Simulation summary

PBEsol run on Ti2WHfO8 (space group Pmmm, no. 47) finished: lattice constant a = 3.017 Å, lattice constant b = 6.601 Å, lattice constant c = 6.733 Å, density = 7.258 g/cm³, mean distance to the nearest neighbour = 1.982 Å, shortest distance from W to its first shell of neighbours = 1.959 Å
PET-OMat-S (machine-learned potential) run on In2GaAlSb4 (space group Pmm2) finished: energy relative to the Pm order = 3.775 meV/atom
SevenNet-l3i5 (machine-learned potential) run on Pb3Sn3Si2 (space group P3m1, no. 156) finished: bulk modulus = 40 GPa
MACE-MPA-0 (machine-learned potential) run on TaSi2C3 (space group P3m1, no. 156) finished: elastic constant C44 = 57.25 GPa, Poisson's ratio (Hill average) = 0.312, longitudinal speed of sound in a polycrystal = 6.663 km/s, transverse speed of sound in a polycrystal = 3.481 km/s, elastic Debye temperature = 508.8 K